With GGA-PBEsol, we obtain for TaNbCN [Pmn21, No. 31] a softest optical mode frequency at q = 0 (negative if unstable) of 145.6 cm^-1, an electron-phonon coupling parameter of 0.422 and an electron mean free path λ (300 K) of 6.700 nm. Calculations on PdNiSn4 [P4/mmm] (at 4 GPa) with GGA-PBEsol yield a softest optical mode frequency at q = 0 (negative if unstable) of 79.16 cm^-1. Calculations on ZrV5O3 [P31m, No. 157] (on the lattice of ZrAg5O3) with PET-OMat-S (machine-learned potential) yield a softest optical mode frequency at q = 0 (negative if unstable) of 89.77 cm^-1. Calculations on rutile tin(IV) oxide [P42/mnm, No. 136] (+1.5% biaxial strain in the (100) plane, other dimensions held) with HSE yield a softest optical mode frequency at q = 0 (negative if unstable) of 148.2 cm^-1.